Calculated properties

| crystal | symmetry | case | theory | remark | electron affinity χ [eV] | measured |
|---|---|---|---|---|---|---|
| (110) c-BP surface | - | 9.6 Å slab | GGA-PBE | - | 5.07 | - |
| ordered Ga0.5Al0.5As | - | (11-20) thin film, film thickness ~8 Å, {110}-oriented with respect to the parent cubic axes, Sb in place of the outermost As | GGA-PBE | - | 3.88 | - |
| (100) wurtzite-derived MgGeN2 surface | - | 8.3 Å slab | GGA-PBE | - | 3.58 | - |
| TiO2 | - | (101) thin film, approx. thickness 10 Å, Se instead of the outermost O | GGA-PBEsol | - | 5.50 | - |
| Si5C3Ge2 | C2 | (100) surface, 11.4 Å film | RPBE | - | 4.03 | - |
| (010) Zn2CdHg3Te6 surface | Cm, #8 | 13.4 Å slab | DFT-LDA | - | 4.04 | - |
| WMo2S3Se3 | Cm, #8 | two-dimensional structure, 1L nanosheet | rev-vdW-DF2 | doubtful | 3.84 | - |
| (10-10) hexagonal CdSe surface | - | 7.5 Å slab | PBE+D3(BJ) | - | 4.27 | CdSe (hexagonal, P63mc): electron affinity = 4.95 eV |
| (110) TiPtSi surface | F-43m, #216 | 10.4 Å slab | rev-vdW-DF2 | - | 4.22 | - |
| (11-20) AgInSe2 surface | P3m1, #156 | 8.6 Å slab | PBE+D3(BJ) | - | 4.64 | - |
| (010) GeSe2O6 surface | P2_1/c, #14 | 7.0 Å slab | RPBE | - | 4.23 | - |
| InAl3AsBi3 | Cm | (010) surface, 11.1 Å film | GGA-PBEsol | - | 4.15 | - |
| (11-20) ferroelectric LiNbO3 surface | R3c, #161 | 10.3 Å slab | WC | - | 3.84 | LiNbO3 (R3c): electron affinity = 1.5 eV |
| (100) SiO2 surface | Pna2_1, #33 | 5.1 Å slab | HSE06@PBE | - | 2.26 | SiO2 (phase not stated): electron affinity = 0.9 eV |
| Ga5As3Sb2 | Cm | (010) surface, 8.4 Å film | SCAN | - | 3.97 | - |
| (110) β-Y2Si2O7 surface | - | 10.7 Å slab | PBE0@PBE | - | 1.33 | - |
| PbO | Pmn2_1, #31 | two-dimensional structure, 2-layer | HSE06@PBE | - | 2.52 | - |
| (11-20) PbSnSe2 surface | R-3m, #166 | 4.3 Å slab | HSE | - | 3.20 | - |
| (11-20) CsNbF6 surface | R-3, #148 | 12.0 Å slab | GGA-PBEsol | - | 4.02 | - |
| (10-10) wurtzite Si0.5Ge0.5 surface | P6_3mc, #186 | hydrogen-terminated film, 13.5 Å thick | GGA-PBEsol | - | 3.69 | - |
| (110) Si-I surface | - | hydrogen-terminated film, 7.7 Å thick | revTPSS | - | 3.64 | - |
| IrSbTe | Pca21 | (100) surface, 9.6 Å film | GGA-PBE | - | 4.61 | - |
| (010) ordered LiGa0.5Al0.5O2 surface | C2/m, #12 | 4.3 Å slab | HSE06@PBE | - | 3.10 | - |
| (010) ordered GaP0.25As0.25Sb0.5 surface | Cm, #8 | 8.3 Å slab | RPBE | - | 3.69 | - |